Simulation summary

r²SCAN run on Ta2PdSe5 (C2/m, monoclinic) finished: ΔE_f = -0.81 eV per atom
r²SCAN run on Rh4CaNaAs4 (P4/mmm, tetragonal) finished: ΔE_f = -0.72 eV per atom
GGA-PBEsol run on Be3Ir (I4/mmm, tetragonal) finished: ΔE_f = -0.45 eV per atom
r²SCAN+rVV10 run on AgTlP2S6 (P-31c, trigonal) finished: ΔE_f = -0.29 eV per atom